trigonal IrScCaO6 in P-31c | r²SCAN | enthalpy of formation: -2.08 eV per atom
monoclinic Bi6ZrO16P2 in C2 | HSE | calculated direct gap E_g^dir: 4.08 eV | calculated band gap with SOC: 3.76 eV | calculated minimum vertical band gap in the presence of SOC: 3.77 eV
hexagonal GaInCa in P-6m2 | r²SCAN | G: 40.5 GPa | E: 95.5 GPa | Poisson's ratio (μ): 0.18 | calculated density: 5.19 g/cm^3 | B: 48.7 GPa | Ranganathan–Ostoja-Starzewski anisotropy index: 0.23
orthorhombic Rh2MgY2 in Immm | r²SCAN | elastic stiffness constant C11: 136 GPa | elastic stiffness constant C12: 78.7 GPa | elastic stiffness constant C13: 80.1 GPa | elastic stiffness constant C22: 177 GPa | elastic stiffness constant C23: 47.0 GPa | elastic stiffness constant C33: 149 GPa